The complex formed by O-site Cl and the O vacancy in monoclinic ZrO₂ (P2₁/c) (charge 0, spin 1/2, on the O site with 3 Zr at a mean 2.09 Å and the O site with 3 Zr at a mean 2.09 Å, about C1 symmetry, nucleus: Zr with 7 O at 2.07 to 2.27 Å, 3.09 Å from the atom with the most spin) was studied in HSE06 (remark: hardly checked against measurements for such a metal; much of the isotropic part may be the PAW potential's error; the isotropic part is numerically unsure by about 3 MHz; the orbital term is left out, and may be large; the isotropic part lacks core polarization), where its principal ⁹¹Zr hyperfine value (smallest in size) equals 13.5 MHz, its principal ⁹¹Zr hyperfine value (middle in size) equals 31.4 MHz and its principal ⁹¹Zr hyperfine value (largest in size) equals 38.6 MHz.